First-principles data

Task: estimate the rigid-ion Morse (force field) result for ordered Zn2Sn0.25Ge0.75O4 in Cm, No. 8 (remark: doubtful: the cell isn't fully relaxed).
Answer: arithmetic mean of the Voigt and Reuss shear moduli 71.30 GPa, E_VRH 184.9 GPa, largest normal-mode wavenumber at the simulation cell's Brillouin-zone center 885.4 cm⁻¹, polycrystalline Poisson's ratio ν (Hill average) 0.297, polycrystalline longitudinal sound velocity 6.262 km/s and shear sound speed (polycrystalline) 3.365 km/s

Task: estimate the PET-OMat-S (machine-learned potential) result for ordered Si0.25Ge0.75N in Pm, No. 6.
Answer: arithmetic mean of the Voigt and Reuss shear moduli 74.17 GPa, E_VRH 184.8 GPa, largest normal-mode wavenumber at the simulation cell's Brillouin-zone center 888.5 cm⁻¹, E_mix (ref. SiN and GeN, both Pnnm) 5.048 meV atom⁻¹, polycrystalline Poisson's ratio ν (Hill average) 0.246 and polycrystalline longitudinal sound velocity 7.097 km/s